First-principles data

crystal	system	theory	remark	ΔEB(Bi 4f) relative to Bi_Hf (q = -1) [eV]	core-hole screening contribution to the Bi 4f binding-energy shift with respect to substitutional Bi_Hf with charge -1 [eV]
zircon-type HfSiO₄	bismuth atom occupying a hafnium lattice site (BiHf), charge +1, atom: Bi with 8 O at 2.14 to 2.28 Å, part of the defect	r²SCAN ΔSCF	such values missed their lab check, which had only other elements; the frozen core may make Bi's shifts too large; less sure, as charge may have moved towards the hole	2.14	-0.62